Computed values

Within VASP (LDA), −2%-strained GaAs with one Al atom knocked off its site is found to have a TDE of 8.50 eV, a Frenkel defect energy of 4.09 eV, an activation energy Ea for return to the lattice site of 0.482 eV and a relaxation volume of the defect pair of -8.19 Å^3.